CdHgMg2Se4(110) surface (I-42m, #121) | DFT-r2SCAN | surface energy: 0.4 J/m2
In4Sb3Se(105) surface (I4/mmm, #139) | r2SCAN+rVV10 | surface energy: 0.6 J/m2